amorphous GaZnSiSnOx (Ga:Zn:Si:Sn = 44:27:16:13) by r2SCAN+rVV10 (remark: a learned potential made the glass) -> mass density ρm 4.927 g cm⁻³, Young's modulus (Y) 98.821 GPa, ⟨CN_cation⟩ 4.584, avg. bond length 1.910 angstrom, formation energy -2.039 eV/atom
amorphous zirconium aluminum oxide (Al/(Zr+Al) = 0.24) by r2SCAN+rVV10 (remark: a learned potential made the glass) -> k_min(300 K) in the Cahill-Pohl model 1.1 W/(m K), Cahill-Pohl lower limit to the thermal conductivity at high T 1.3 W/(m K), longitudinal sound speed cL 5.99 km/s, transverse speed of sound 3.19 km/s
amorphous Hf85Al15 oxynitride with 22% N by r2SCAN+rVV10 (remark: a learned potential made the glass; this method failed its lab check; its conductivities tend to be low) -> Allen–Feldman thermal conductivity κAF at 300 K 0.815 W/(m K), thermal diffusivity κ/(ρc) at 300 K 0.326 mm²/s
amorphous HfAlNbZrOx (Hf:Al:Nb:Zr = 53:19:17:11) by r²SCAN (remark: a learned potential made the glass) -> zero-frequency dielectric constant 18.027